DFT results

[r²SCAN ΔSCF on r²SCAN+rVV10 geometries] bare Ir(111), surface Ir atom (bonded to 9 Ir, and to F of the adsorbate; level with the adsorbate-free surface's top heavy atom; one of 3 alike) beside the adsorbed product of the step MoF6 → MoF5* + F*, coverage 0.98 per nm² (remark: its lab check passed, but had no case like this; the product may have lower forms): Fermi-referenced Ir 4f7/2 XPS binding energy calibrated to a single measured peak = 60.70 eV, binding energy offset of the iridium 4f7/2 photoemission peak from the substrate's own peak = -0.11 eV, Ir 4f7/2 BE shift from the substrate line (initial-state part only) = -0.12 eV, final-state contribution to the Ir 4f7/2 core-level shift relative to the substrate peak = 0.01 eV